HSE predicts that S on the O site in indium gallium zinc oxide (space group R3m) (charge-neutral defect on the oxygen site surrounded by 1 Ga and 3 Zn in an ordered structural model) (remark: its small supercell probably lowers the symmetry) has a distance from S to Zn (the 3 nearest Zn) of 2.23 Å, a stretching force constant between S and Zn (the 3 nearest Zn) of 7.5 eV/Å², a distance from S to Ga (the nearest Ga) of 2.28 Å and a stretching force constant between S and Ga (the nearest Ga) of 7.1 eV/Å².